Q: What does r²SCAN give for orthorhombic Zr₃GeN in Cmcm (spin-orbit: if heavy)?
A: The phonon contribution to the resistivity at T = 300 K along the best-conducting axis is 19.95 μΩ cm, the maximum-to-minimum directional resistivity ratio is 4.03, the phonon contribution to the resistivity at 77 K from Ziman's formula with the r2SCAN functional and any spin-orbit coupling (SOC) correction is 4.18 μΩ cm, the d ln ρe-ph/dT at T = 300 K (r2SCAN, SOC-corrected where applicable) is 0.393 % per K, the electron transport relaxation time τtr at 300 K (Drude model, r2SCAN, incl. any SOC correction) is 12.6 fs and the plasma frequency (r2SCAN, with any SOC correction) is 3.25 eV.

Q: What does r²SCAN give for rhombohedral Ti₃Ag₃C₂ in R3̄m?
A: The phonon contribution to the resistivity at T = 300 K along the best-conducting axis is 13.66 μΩ cm, the maximum-to-minimum directional resistivity ratio is 2.35, the electrical resistivity due to phonon scattering at 77 K, calculated with Ziman's formula and the r2SCAN functional is 2.16 μΩ cm, the r2SCAN phonon-limited TCR at 300 K is 0.420 % per K, the electron transport lifetime τtr at 300 K (Drude model, r2SCAN) is 26.9 fs and the unscreened plasma frequency ωp from the r²SCAN functional is 3.28 eV.

Q: What does r²SCAN give for hexagonal Hf₃Ti₂B₈N in P6̄m2?
A: The phonon contribution to the resistivity at T = 300 K along the best-conducting axis is 8.48 μΩ cm, the maximum-to-minimum directional resistivity ratio is 4.34, the electrical resistivity due to phonon scattering at 77 K, calculated with Ziman's formula and the r2SCAN functional is 0.78 μΩ cm, the r2SCAN phonon-limited TCR at 300 K is 0.480 % per K, the electron transport lifetime τtr at 300 K (Drude model, r2SCAN) is 36.8 fs and the unscreened plasma frequency ωp from the r²SCAN functional is 3.41 eV.

Task: estimate the GGA-PBEsol result for orthorhombic LaTe₃ in Cmcm.
Answer: phonon contribution to the resistivity at T = 300 K along the best-conducting axis 20.74 μΩ cm, maximum-to-minimum directional resistivity ratio 63.83, phonon-limited electrical resistivity at 77 K from the Ziman formula 6.94 μΩ cm, phonon-limited TCR at 300 K 0.341 % per K, Drude transport lifetime τtr at T = 300 K 4.8 fs and ħω_p (PBEsol) 5.63 eV

Task: estimate the GGA-PBEsol result for monoclinic Sc₁₂C₅S₇ in C2/m.
Answer: phonon contribution to the resistivity at T = 300 K along the best-conducting axis 19.14 μΩ cm, maximum-to-minimum directional resistivity ratio 2.03, phonon-limited electrical resistivity at 77 K from the Ziman formula 1.52 μΩ cm, phonon-limited TCR at 300 K 0.452 % per K, Drude transport lifetime τtr at T = 300 K 22.6 fs and ħω_p (PBEsol) 3.06 eV

Task: estimate the GGA-PBEsol result for cubic Dy₂IrAg in Fm3̄m.
Answer: phonon contribution to the resistivity at T = 300 K along the best-conducting axis 15.28 μΩ cm, maximum-to-minimum directional resistivity ratio 1.00, phonon-limited electrical resistivity at 77 K from the Ziman formula 3.29 μΩ cm, phonon-limited TCR at 300 K 0.342 % per K, Drude transport lifetime τtr at T = 300 K 12.5 fs and ħω_p (PBEsol) 5.07 eV

Q: What does GGA-PBEsol give for Fe3Co2 in I4/mmm?
A: The phonon contribution to the resistivity at T = 300 K along the best-conducting axis is 2.34 μΩ cm, the average current spin polarisation with electron–phonon scattering alone is 91 %, the magnitude of the mean phonon-limited current spin polarization is 91 % and the maximum spin polarization of the phonon-limited current over all directions is 92 %.

Q: What does GGA-PBEsol give for tetragonal Ni₈Pd in I4/mmm?
A: The phonon contribution to the resistivity at T = 300 K along the best-conducting axis is 2.08 μΩ cm, the average current spin polarisation with electron–phonon scattering alone is 78 %, the magnitude of the mean phonon-limited current spin polarization is 78 % and the maximum spin polarization of the phonon-limited current over all directions is 79 %.

Q: What does GGA-PBEsol give for rhombohedral Ti₃MoC₄ in R3̄m?
A: The phonon contribution to the resistivity at T = 300 K along the best-conducting axis is 32.35 μΩ cm, the maximum-to-minimum directional resistivity ratio is 8.87, the phonon-limited electrical resistivity at 77 K from the Ziman formula is 2.32 μΩ cm, the phonon-limited TCR at 300 K is 0.519 % per K, the Drude transport lifetime τtr at T = 300 K is 31.4 fs and the ħω_p (PBEsol) is 1.84 eV.

Q: What does the Boltzmann equation for a metal (on r2SCAN's electron-phonon coupling, with PBEsol's spin-orbit correction) give for Pt2TeSe2 in R-3m (spin-orbit: if heavy)?
A: The phonon contribution to the resistivity at T = 300 K along the best-conducting axis is 37.87 μΩ cm, the maximum-to-minimum directional resistivity ratio is 40.18, the electron transport relaxation time τtr at 300 K (Drude model, r2SCAN, incl. any SOC correction) is 15.7 fs and the r2SCAN square-wire resistivity ρ (w = 8 nm, T = 300 K, any SOC correction included) is 54.1 μΩ cm.

Q: What does r²SCAN give for hexagonal RbAg₃Au₂ in P6/mmm?
A: The phonon contribution to the resistivity at T = 300 K along the best-conducting axis is 4.74 μΩ cm, the maximum-to-minimum directional resistivity ratio is 3.14, the electrical resistivity due to phonon scattering at 77 K, calculated with Ziman's formula and the r2SCAN functional is 1.96 μΩ cm, the r2SCAN phonon-limited TCR at 300 K is 0.340 % per K, the electron transport lifetime τtr at 300 K (Drude model, r2SCAN) is 17.8 fs and the unscreened plasma frequency ωp from the r²SCAN functional is 5.63 eV.

Q: What does GGA-PBEsol give for hexagonal Co₆Ni₉Ga in P6̄m2?
A: The phonon contribution to the resistivity at T = 300 K along the best-conducting axis is 5.44 μΩ cm, the average current spin polarisation with electron–phonon scattering alone is 87 %, the magnitude of the mean phonon-limited current spin polarization is 87 % and the maximum spin polarization of the phonon-limited current over all directions is 96 %.

Q: What does GGA-PBEsol give for cubic MnNi₇ in Fm3̄m?
A: The phonon contribution to the resistivity at T = 300 K along the best-conducting axis is 3.59 μΩ cm, the average current spin polarisation with electron–phonon scattering alone is 73 %, the magnitude of the mean phonon-limited current spin polarization is 73 % and the maximum spin polarization of the phonon-limited current over all directions is 73 %.

Q: What does r²SCAN give for tetragonal NiZnAl₄ in P4/nbm (spin-orbit: if heavy)?
A: The phonon contribution to the resistivity at T = 300 K along the best-conducting axis is 9.91 μΩ cm, the maximum-to-minimum directional resistivity ratio is 1.02, the phonon contribution to the resistivity at 77 K from Ziman's formula with the r2SCAN functional and any spin-orbit coupling (SOC) correction is 1.29 μΩ cm, the d ln ρe-ph/dT at T = 300 K (r2SCAN, SOC-corrected where applicable) is 0.380 % per K, the electron transport relaxation time τtr at 300 K (Drude model, r2SCAN, incl. any SOC correction) is 9.7 fs and the plasma frequency (r2SCAN, with any SOC correction) is 7.11 eV.

Q: What does GGA-PBEsol give for hexagonal Dy₆Ga₃Sn₇ in P6̄?
A: The phonon contribution to the resistivity at T = 300 K along the best-conducting axis is 24.66 μΩ cm, the maximum-to-minimum directional resistivity ratio is 1.05, the phonon-limited electrical resistivity at 77 K from the Ziman formula is 4.85 μΩ cm, the phonon-limited TCR at 300 K is 0.349 % per K, the Drude transport lifetime τtr at T = 300 K is 15.6 fs and the ħω_p (PBEsol) is 3.54 eV.

Q: What does GGA-PBEsol give for tetragonal Sc₂CuN in P4/nmm?
A: The phonon contribution to the resistivity at T = 300 K along the best-conducting axis is 13.99 μΩ cm, the maximum-to-minimum directional resistivity ratio is 17.12, the phonon-limited electrical resistivity at 77 K from the Ziman formula is 1.68 μΩ cm, the phonon-limited TCR at 300 K is 0.442 % per K, the Drude transport lifetime τtr at T = 300 K is 20.5 fs and the ħω_p (PBEsol) is 3.43 eV.